Calculations on the reaction [C2H5S]* + Hf(NMe2)4 → NMe2* + [C2H5S]Hf(NMe2)3 (Hf(NMe2)4 = tetrakis(dimethylamido)hafnium) at a full inhibitor layer of diethyl disulfide (bound by Et2S2 → 2 C2H5S*; 2.7 per nm²) on clean W(110) surface (1.48 nm² surface unit cell) with r2SCAN+rVV10 yield a Bader charge of the reacting W atom at the transition state of 0.21 e, a Bader charge of the reacting S atom at the transition state of -0.57 e, a Bader charge of the reacting Hf atom at the transition state of 2.42 e and a Bader charge of the reacting N atom at the transition state of -1.18 e.